DFT results

[HSE] Si, substitutional As impurity next to a substitutional Pt impurity, minimum-energy configuration at every charge state (remark: the spin is unsure; a charge isn't stable at this strain): charge transition level ε(0/-1) relative to the VBM at -2% biaxial strain in the (001) plane, most favorable defect orientation = 0.892 eV